Computed values

DFT (r2SCAN) gives a neutral Al-on-Hf antisite (AlHf) (6-fold site) in rhombohedral Hf$_{2}$Al$_{2}$Si$_{2}$C$_{5}$ (R3m) (44-atom cell) a density of states within about 0.4 eV of the Fermi level of 0.120 states/eV per atom. DFT-PBEsol predicts that Au replacing Co (AuCo) (site 1 of 6) in hexagonal Co$_{11}$Cu$_{3}$ (P$\bar{6}$m2) (9.09% Au) has a density of states within about 0.4 eV of the Fermi level of 0.888 states/eV per atom, a spin polarisation near the Fermi level of -54.21 %, a net spin moment of the cell of 16.05 μB and a largest spin moment on one atom of 1.709 μB. MS-B86bl predicts that a neutral Nb-on-Ti antisite (NbTi) in trigonal Ti$_{3}$Nb$_{3}$Ge$_{2}$Si (P31m) (27-atom cell) has a density of states within about 0.4 eV of the Fermi level of 0.793 states/eV per atom. DFT-PBEsol predicts that a neutral Ni-on-P antisite (NiP) in tetragonal ZrNi$_{4}$P$_{2}$ (P4$_{2}$/mnm) (28-atom cell) has a density of states within about 0.4 eV of the Fermi level of 0.785 states/eV per atom. hybrid DFT (HSE06) gives neutral interstitial S (S$_{i}$) in orthorhombic Sc$_{5}$PS$_{4}$ (Immm) (30-atom cell) a density of states within about 0.4 eV of the Fermi level of 0.348 states/eV per atom. r2SCAN-L predicts that Br replacing Cu (BrCu) in rhombohedral perovskite LaCuO$_{3}$ (1 in 8) has a density of states within about 0.4 eV of the Fermi level of 0.216 states/eV per atom. HISS+SOC gives Al replacing Si (AlSi) (site 5 of 7) in rhombohedral GeSi$_{15}$ (R3) (1 in 30) (remark: doubtful) a density of states within about 0.4 eV of the Fermi level of 0.119 states/eV per atom. DFT-PBEsol predicts that a neutral Pt monovacancy (VPt) in cubic Fe$_{3}$Pt (Pm$\bar{3}$n) (32-atom cell) has a density of states within about 0.4 eV of the Fermi level of 0.900 states/eV per atom, a spin polarisation near the Fermi level of -40.26 %, a net spin moment of the cell of 67.46 μB and a largest spin moment on one atom of 2.749 μB. DFT-PBEsol gives a neutral Rh vacancy (next to 6 Ga and 3 Mg) in MgRhGa (P31m) (27-atom cell) a density of states within about 0.4 eV of the Fermi level of 0.404 states/eV per atom. hybrid DFT (HSE06) gives a neutral Pd monovacancy (VPd) in cubic TiPdNi$_{4}$ (F$\bar{4}$3m) (24-atom cell) a density of states within about 0.4 eV of the Fermi level of 0.555 states/eV per atom. hybrid DFT (HSE06) gives Li replacing Al (LiAl) in Nb$_{2}$AlC MAX phase (1 in 8) a density of states within about 0.4 eV of the Fermi level of 0.323 states/eV per atom. r2SCAN+SOC gives Cd replacing Ga (CdGa) (8-fold site) in tetragonal Sr$_{2}$Pt$_{4}$PdGa$_{3}$ (P$\bar{4}$m2) (1 in 12) a density of states within about 0.4 eV of the Fermi level of 0.387 states/eV per atom. rev-vdW-DF2 gives hexagonal YZnSn (P6$_{3}$/mmc) a density of states within about 0.4 eV of the Fermi level of 0.208 states/eV per atom. hybrid DFT (HSE06) predicts that I replacing Te (ITe) (site 2 of 4) in a sheet of TaMoTe$_{4}$ (1 in 24) has a density of states within about 0.4 eV of the Fermi level of 0.288 states/eV per atom. r2SCAN+SOC predicts that In replacing Al (InAl) (11-fold site) in trigonal Ba$_{7}$Al$_{13}$ (P$\bar{3}$m1) (1 in 26) has a density of states within about 0.4 eV of the Fermi level of 0.438 states/eV per atom. DFT (r2SCAN) predicts that B substituting for Si (site 2 of 4) in WSi4C5 (P3m1) (1 in 16) has a density of states within about 0.4 eV of the Fermi level of 0.166 states/eV per atom.